According to r²SCAN on r²SCAN+rVV10 geometries, an O atom (bonded to H, and to Ir of the surface) of intact adsorbed OH on O-covered Ir(111) (0.25 ML, fcc sites, 2×2) (θ = 0.98 nm⁻²) has a Bader charge of O (ground state) of -1.00 e, a Bader charge of O (with the core hole, counting its charge) of -0.73 e and an adsorbate's gain of Bader electrons with the core hole (which overstates the charge transfer) of 0.55.

According to PBEsol ΔSCF on r²SCAN+rVV10 geometries, a C atom (in C2H6N; bonded to 3 H and N; C-N 1.47 Å) of the adsorbed product of the step Hf(NMe2)4 → Hf(NMe2)3* + NMe2* on O(2×2)/Ru(0001) surface with hcp-site O at 1/4 ML coverage (θ = 0.99 nm⁻²) (remark: its lab check passed, but had no case like this; the product may have lower forms) has a core-level C 1s binding energy (from the Fermi level, calibrated to one measured line) of 285.21 eV.

At the r2SCAN level, Ir_{Si} in α-quartz SiO2 (remark: the spin is unsure) shows a unpaired electrons (charge +2) of 1, a unpaired electrons (charge +1) of 0.0, a unpaired electrons (charge 0) of 3, a unpaired electrons (charge -1) of 2, a unpaired electrons (charge -2) of 1 and a unpaired electrons (charge -4) of 1.

According to CCSD(T)//ωB97X-D3(BJ), the gas-phase dissociative ionization e⁻ + CF3COMe → CH3C(O)CF2 + F⁺ + 2 e⁻ (parent molecule: 1,1,1-trifluoroacetone) has a thermochemical threshold energy at 0 K of 22.36 eV.

According to PBEsol, C_{i} in monoclinic HfO2 (P21/c, monoclinic) (in the lowest-energy configuration along its migration path) (remark: a rival form or path lies close; not checked against measurements) has a relaxation volume (charge -2, Fermi level at the valence band top) of 14.4 Å³ and a relaxation volume (charge -2, Fermi level at the conduction band bottom) of 11.5 Å³.

At the HSE06 on r²SCAN geometries level, an O atom (bonded to 2 Ga and 1 Zn; 2.82 Å from the defect) at interstitial H (charge -1; as H on metal; nearest metals Ga at 1.6 Å, Zn at 1.7 Å, In at 3.3 Å, Ga at 3.4 Å and In at 3.4 Å) in amorphous InGaZnO4 of low density (5.24 g/cm³) (remark: such values missed their lab check; a learned potential made the glass; usually not the lowest form at this charge; the sign means little, as η is near 1) shows a quadrupole coupling C_Q of ¹⁷O of 4.09 MHz.

According to HSE06 on r²SCAN+rVV10 geometries, a free-standing (112) film of 6 cation layers cut from anatase (I41/amd) TiO2 (with 3 HF taken up on each face per 29 Å² cell) (remark: not checked against measurements; some molecules are loosely bound and turn easily; sensitive to the arrangement of H) has a magnitude of the difference between its faces' vacuum levels of 0.01 eV and a change in ionisation energy from the bare film (from the bulk band edge, mean of both faces) of 0.02 eV.

According to r²SCAN+rVV10, GeF4 adsorbed on the bare (111) facet of Cu (molecular adsorption, coverage 1.14 nm⁻²) (remark: at best metastable, as a reacted form is lower in r2SCAN+rVV10) has a deformation energy of the surface of 0.11 eV, a deformation energy of the adsorbate of 3.87 eV, an interaction energy of the deformed adsorbate and surface of -5.13 eV, a nonlocal dispersion term of the adsorption energy of -0.37 eV, a zero-point energy change on adsorption of -0.03 eV and a highest harmonic wavenumber of the adsorbate of 722 cm-1.

According to transition-state theory on r²SCAN+rVV10, the etch step (*Ge)3GeH + HBr(g) → (*Ge)3GeBr + H2(g) (HBr replacing H) on Ge(111) surface with each topmost Ge atom bonded to one H atom (lateral cell size: 1.25 nm²) (remark: this method missed its lab check on barriers) has a log10 of the rate of crossing the barrier in s⁻¹ (from the gas at 1 Torr, per free site, 25 °C) of -11.4, a log10 of the rate of crossing the barrier in s⁻¹ (from the gas at 1 Torr, per free site, 250 °C) of -4.9, a log10 of the rate of crossing the barrier in s⁻¹ (from the gas at 1 Torr, per free site, 600 °C) of -1.3 and a log10 of the rate constant of crossing the barrier in s⁻¹ (from the adsorbed state, 25 °C) of -3.9.

According to r²SCAN + T-matrix and Boltzmann transport, As_{N} in GaN (q = +1, S = 1/2, no electron-phonon scattering, defect density 1e20 cm⁻³, orientational average) (remark: this method missed its lab check on dopants that give free carriers; the defect's scattering is probably a little low; leaves out scattering by the defect's spin or reorientation; rough, as its electronic state depends on the k-points; sensitive to a small gap between the defect's levels) has a lattice thermal conductivity at 300 K (free paths limited by boundaries to 20 nm) of 14.7 W/(m K), a lattice thermal conductivity at 300 K (free paths limited by boundaries to 100 nm) of 29.1 W/(m K) and a lattice thermal conductivity at 300 K (free paths limited by boundaries to 1000 nm) of 50.4 W/(m K).

According to r2SCAN, ZrO2:Sr (Pca2₁, 3.12% cation-site substitution, 1.56% of O sites vacant for charge balance) ((111) growth plane, +3% biaxial strain, disorder represented by a single quasi-random Zr31SrO63 supercell) (remark: not checked against measurements) has a lattice constant a of 5.361 Å, a lattice constant b of 5.143 Å and a lattice constant c of 5.164 Å.

According to r2SCAN, As on Si's site next to a vacancy of C in 4H-SiC (P63mc) (in its lowest form at each charge) (remark: not checked against measurements) has a transition level above valence band (0/-1) of 2.05 eV, a pressure coefficient of the transition level's height above the valence band (0/-1) of -1 meV/GPa and a pressure coefficient of the transition level's depth below the conduction band (0/-1) of 3 meV/GPa.

At the rev-vdW-DF2//r²SCAN+rVV10 level, the reaction Zr(C2H5)2* + 2 F* → ZrF2(C2H5)2(g) at the added Zr atom (originally bonded to 6 F) on β-ZrF4(100) with one added ZrF4 unit (1.54 nm² cell) (remark: not checked against measurements) shows a desorption energy of the etch product of 1.89 eV.

According to rev-vdW-DF2, the reaction CCHCHCHC* → CHCHCHC* + C* on Si-terminated C49-TiSi2(021) (axes a < c < b) (remark: this method missed its lab check) has an activation barrier from the adsorbed reactant of 1.02 eV.

At the HSE06 level, F on O's site in θ-Al2O3 (C2/m) (charge 0, spin 1/2, on the O site with 3 Al at a mean 1.79 Å, about Cs symmetry) (remark: this charge is never the stable one) shows a net spin on all the Al atoms of 0.61 electrons, a net spin on all the F atoms of 0.11 electrons and a net spin on all the O atoms of 0.28 electrons.

According to ωB97X-D3(BJ), gaseous MoO2ClBr⁺ (doublet, cation of: bromochlorodioxomolybdenum) has a lowest Hirshfeld spin population on one O atom of 0.01, a highest Hirshfeld spin population on one O atom of 0.07, a Hirshfeld spin population on the Cl atom of 0.00 and a Hirshfeld spin population on the Br atom of 0.94.

At the optB88-vdW//rev-vdW-DF2 level, the reaction MoCl5* + H* → MoCl4* + HCl* on Si-terminated tetragonal MoSi2(112) precovered with 7.3 H per nm² (periodic surface cell of 1.24 square nanometres) (remark: the same calculation in rev-vdW-DF2 missed its lab check on clean surfaces' barriers; the layer rearranges into a higher form than its reference, and a lower one may exist; it may split as it lands; the surface itself rearranges; the barrier may be too low, as DFT didn't follow the whole path; DFT didn't follow the whole path) shows an activation barrier from the separately adsorbed reactants of 1.91 eV.

According to HSE06, N on O's site next to interstitial H in wurtzite ZnO (P63mc) (charge +1, spin 1/2, about Cs symmetry, nucleus: Zn with 3 O at 1.96 to 1.98 Å and 1 N at 1.98 Å, 1.98 Å from the atom with the most spin, mean of 2 alike) has a quadrupole coupling eQVzz/h of ⁶⁷Zn of 4.92 MHz, a field-gradient asymmetry η of 0.65, a net spin on the atom (in its Voronoi cell) of 0.010 electrons, a net s spin on the atom (in its PAW sphere) of -0.005 electrons, a net p spin on the atom (in its PAW sphere) of -0.005 electrons and a net d spin on the atom (in its PAW sphere) of 0.019 electrons.

According to r²SCAN+rVV10, Hf0.5Zr0.5O2:Gd (Pca2₁, 6.25% cation-site substitution, 1.56% of O sites vacant for charge balance) ((111) thin film, in-plane biaxial strain +1%, one Hf15Zr15Gd2O63 quasirandom supercell, homogeneous ferroelectric switching along the polar/spacer layer-exchange path) has a mean travel of the anions relative to the cations of 0.509 Å and an effective charge of an anion over its travel of -1.96 e.

At the detailed balance with unit sticking on r²SCAN+rVV10//rev-vdW-DF2 level, Hf/N-terminated HfN(100) with adsorbed CH3CH2CH3 (remark: the same calculation in rev-vdW-DF2 missed its lab check on binding energies; the program warned about an electronic state) shows a log10 of the desorption rate constant in s⁻¹ (200 °C) of 10.2, a log10 of the desorption rate constant in s⁻¹ (300 °C) of 11.1 and a log10 of the desorption rate constant in s⁻¹ (400 °C) of 11.7.

At the PBEsol level, chemical (antisite) disorder in AlCu (C2/m, monoclinic) (long-range order parameter S = 0.50, with 1 fully ordered and 0 fully disordered) (remark: not fully relaxed) shows a density of 5.40 g/cm³ and a volume change from the perfect crystal with as many sites (uncertain by 0.5 points or more) of 2.2 %.

At the RPBE on rescaled r²SCAN geometries level, a freestanding [111]-oriented nanowire, 0.62 nm in diameter, of ZrN (Fm-3m, cubic) (20 atoms per unit cell, composition Zr10N10) shows a density of states at the Fermi level (broadened, with the Fermi level inside its gap) of 0.0750 states/(eV atom).

At the HSE06 level, V_O–2H complex near the interface of a-Al2O3 on a-InGaZn4O7 (distance from interface 1 into the amorphous InGaZn4O7: 1.0 Å) (remark: one site in one model; this method missed its lab check) shows an isotropic Ga-69 hyperfine coupling of the atom with the most spin (charge state +1) of 963.2 MHz.

According to B2GP-PLYP-D3(BJ)//ωB97X-D3(BJ), the gas-phase dissociative ionization e⁻ + Mo(O)Et → MoEt⁺ (rearranged) + O + 2 e⁻ (remark: not checked against measurements) has a thermochemical threshold energy at 0 K of 12.87 eV.

According to transition-state theory on HSE06-D3(BJ)//r²SCAN+rVV10, the reaction Si-H* + TiBr4 → Si-Br* + TiHBr3 on H/Si(100)-(2×1) at one H per dimer atom (supercell area 1.18 nm², p_gas = 10 Pa) (remark: not checked against measurements) has a log10 of the rate constant of desorption of the gaseous product in s⁻¹ (250 °C) of 12.6.

According to rev-vdW-DF2, BOC(CF3)(CHC(CF3)(O)) on Rh(211) has a shortest bond from adsorbate B to surface Rh of 2.18 Å, a shortest bond from adsorbate C to surface Rh of 2.10 Å, a shortest bond from adsorbate O to surface Rh of 2.14 Å, a B-O bond length within the adsorbate of 1.38 Å, a longest O-C bond length within the adsorbate of 1.43 Å and a longest C-C bond length within the adsorbate of 1.54 Å.

According to r2SCAN, a Zn atom (neighbours O at 1.92, 1.94 and 2.14 Å; H at 1.68 Å; nearest metal Zn at 3.05 Å; 1.68 Å from the defect) at an O vacancy holding one H (charge +1; as H on metal; the missing O was bonded to 2 Ga and 2 Zn; nearest metals Zn at 1.8 Å, Zn at 2.0 Å, Ga at 2.5 Å, Zn at 3.0 Å and Ga at 3.0 Å) in amorphous Ga-Zn oxide (Ga:Zn = 1:1) (remark: such values missed their lab check; a learned potential made the glass) has a quadrupole coupling C_Q of ⁶⁷Zn of 16.6 MHz and a field-gradient asymmetry η of 0.57.

According to LDA, ZrO2:Ga (Pca2₁, 6.25% cation-site substitution, 1.56% of O sites vacant for charge balance) (no applied stress, one quasirandom Zr30Ga2O63 supercell, single-domain homogeneous reversal, Pbcm-mediated, O crossing from one side of the cation planes to the other) (remark: not checked against measurements) has a switching barrier of 122.0 meV per formula unit, an energy of the reversed state relative to the start, with the dopants left in place of 9.5 meV per formula unit and a spontaneous polarization (half the charge switched along c) of 71.3 μC/cm².

At the scalar-relativistic r²SCAN level, an isolated pair of neutral I and Ta atoms (lowest electronic state found, the interaction energy over the bare nuclei's repulsion) (remark: not checked against measurements; lacks spin-orbit coupling, which matters here) shows a screening function (1.8 Å apart) of 0.000301, a screening function (2 Å apart) of 6.66e-05, a screening function (2.2 Å apart) of -6.53e-05 and a screening function (2.4 Å apart) of -0.000133.

At the r²SCAN+rVV10//rev-vdW-DF2 level, D022 TiAl3 (I4/mmm, tetragonal) shows an energy of formation of -0.44 eV per atom. In experiments on it, the formation enthalpy is -34 kcal/mol.

At the PBE0-D3(BJ)//ωB97X-D3(BJ) level, the gas-phase dissociative electron attachment e⁻ + B(iPr)Cl2 → B(iPr)Cl⁻ + Cl (remark: not checked against measurements) shows a thermochemical threshold energy at 0 K of 4.63 eV.

At the r²SCAN on r²SCAN+rVV10 geometries level, the Fe_Ti–V_O defect dipole at a (100) 180° ferroelectric domain wall in tetragonal PbTiO3 (with a and b clamped to SrTiO3, charge +1, defect at (0.5, 0.5, 0.5) and (0.5, 0, 0.5) of the non-polar parent's cell, one defect per 65 Å² of wall) (remark: not checked against measurements; uncorrected for its images' field, which can attract the wall) shows a binding energy to the wall (positive if they attract) of 0.291 eV and a size of its energy difference between the two domains of 0.001 eV.